DFT results

Crystal & Symmetry & Case & lab value & Functional & Remark & Result \\
\hline
Pd3Cd3As2 & Pm & - & - & DFT-PBEsol & - & N(E$_F$) 0.403 states/eV per atom \\
RuO2 & I41/amd & - & - & DFT-PBEsol & - & N(E$_F$) 0.704 states/eV per atom; ΔE relative to the rutile structure 211.6 meV atom⁻¹ \\
rock-salt HfN & - & - & shear modulus = 174 GPa (rock salt), Young's modulus = 464 GPa (NaCl type), C11 = 679 GPa (rock salt), C12 = 119 GPa (rock salt) & LAK & - & N(E$_F$) 0.305 states/eV per atom; average electron speed at the Fermi level 10.95 10⁵ m/s; Hill-averaged shear modulus G$_H$ 162.7 GPa; E$_{Hill}$ 408.6 GPa; elastic constant C$_{11}$ 596.8 GPa; elastic constant C$_{12}$ 119.7 GPa \\
TiMo & Cmmm & at 16 GPa & - & rVV10 & - & N(E$_F$) 1.069 states/eV per atom; average electron speed at the Fermi level 4.885 10⁵ m/s \\
Zr$_3$C & R$\bar{3}$c & - & - & DFT-r2SCAN & - & N(E$_F$) 0.799 states/eV per atom \\
PdNiSi & P6$_3$/mmc & - & - & DFT-PBEsol & - & N(E$_F$) 0.522 states/eV per atom \\
VPtS$_4$ & P2/m & - & - & LDA (VWN) & - & N(E$_F$) 0.416 states/eV per atom; spin polarization near E$_F$ 83.46 %; maximum spin magnetic moment on a single atom 1.015 μB \\
TaGeSi & I4mm & +2% uniaxial strain along [110], other dimensions held & - & DFT-r2SCAN & - & N(E$_F$) 0.267 states/eV per atom; average electron speed at the Fermi level 8.338 10⁵ m/s; energy difference ΔE with respect to the unstrained lattice 7.325 meV atom⁻¹; σ$_{uniaxial}$ (tensile > 0) 7.431 GPa \\
NiAs-type PtSn & - & - & - & WC & - & N(E$_F$) 0.391 states/eV per atom; average electron speed at the Fermi level 9.338 10⁵ m/s \\
NiCu & I4$_1$/amd & +2.25% biaxial strain in the (001) plane, other dimensions held & - & DFT-PBE & - & N(E$_F$) 1.107 states/eV per atom; average electron speed at the Fermi level 1.865 10⁵ m/s \\
PtNi$_3$Al$_4$ & P4/mmm & +0.8% biaxial strain in the (001) plane & - & revPBE & - & N(E$_F$) 0.422 states/eV per atom \\
NbSn$_2$S$_3$Se$_3$ & P3m1 & -4.5% biaxial strain in the (0001) plane, other dimensions held & - & PBE+D3(BJ) & - & N(E$_F$) 0.243 states/eV per atom; energy difference ΔE with respect to the unstrained lattice 52.36 meV atom⁻¹; mean in-plane stress σ$_∥$ (positive = tensile) -8.973 GPa \\
MnS & P63/mmc & - & MnS (α, Fm-3m): ordered moment = 5 μB (for Mn, low temperature, neutron diffraction) & DFT (LDA) & - & N(E$_F$) 0.145 states/eV per atom; maximum spin magnetic moment on a single atom 3.640 μB \\
tetragonal MoSi$_2$ & - & - & - & DFT-r2SCAN & - & N(E$_F$) 0.071 states/eV per atom \\
PtNi3GeSi3 & Pm & - & - & DFT (LDA) & - & N(E$_F$) 0.317 states/eV per atom \\
WP & P$\bar{6}$m2 & - & - & r2SCAN+SOC & - & N(E$_F$) 0.362 states/eV per atom; average electron speed at the Fermi level 6.962 10⁵ m/s \\
WAg & Cmme & - & - & r2SCAN+rVV10 & - & N(E$_F$) 0.435 states/eV per atom; average electron speed at the Fermi level 6.153 10⁵ m/s \\
CoPtGeSi & Pm & - & - & DFT-r2SCAN & - & N(E$_F$) 0.174 states/eV per atom \\
Ta$_2$NbN$_3$ & P$\bar{6}$2m & - & - & DFT-r2SCAN & - & N(E$_F$) 0.102 states/eV per atom \\
MoReS$_2$Se$_2$ & P3m1 & - & - & LDA (VWN) & - & N(E$_F$) 0.511 states/eV per atom \\
FeCoZnSi & F$\bar{4}$3m & at 6 GPa & - & DFT-PBE & - & N(E$_F$) 1.190 states/eV per atom; average electron speed at the Fermi level 2.132 10⁵ m/s; spin polarization near E$_F$ -70.72 %; maximum spin magnetic moment on a single atom 2.419 μB \\
Ru & Fm$\bar{3}$m & - & - & DFT (LDA) & - & N(E$_F$) 1.021 states/eV per atom; average electron speed at the Fermi level 7.136 10⁵ m/s \\
Pb$_2$ZrNbO$_6$ & P4/mmm & at 9 GPa & - & DFT-PBE & - & N(E$_F$) 0.385 states/eV per atom \\
Cd$_2$BiBr & P$\bar{6}$m2 & - & - & DFT (LDA) & - & N(E$_F$) 0.469 states/eV per atom; average electron speed at the Fermi level 6.231 10⁵ m/s \\
HgPb$_2$Sn & Cm & at 3 GPa & - & LDA (VWN) & - & N(E$_F$) 0.478 states/eV per atom; average electron speed at the Fermi level 10.73 10⁵ m/s \\
Y₂TiAlO₆ & No. 123 & - & - & DFT-PBE & - & N(E$_F$) 0.327 states/eV per atom \\
TiN & P6$_3$/mmc & - & - & DFT-PBE & - & N(E$_F$) 0.580 states/eV per atom \\
Eu$_3$CeO$_4$ & Amm2 & at 15 GPa & - & DFT-PBE & - & N(E$_F$) 0.661 states/eV per atom; spin polarization near E$_F$ 90.52 %; maximum spin magnetic moment on a single atom 6.370 μB \\
Zr$_3$Sc & Pm$\bar{3}$m & on the lattice of CeZr3 & - & DFT (LDA) & doubtful & N(E$_F$) 1.766 states/eV per atom \\
VS2 & P-3m1 & - & - & DFT (LDA) & - & N(E$_F$) 0.652 states/eV per atom; average electron speed at the Fermi level 3.742 10⁵ m/s \\
LaYPt$_4$Ga$_4$ & P4mm & -2% biaxial strain in the (001) plane & - & DFT-PBEsol & doubtful & N(E$_F$) 0.605 states/eV per atom \\
PtNiSi & P63/mmc & at 5 GPa & - & DFT-PBEsol & - & N(E$_F$) 0.522 states/eV per atom \\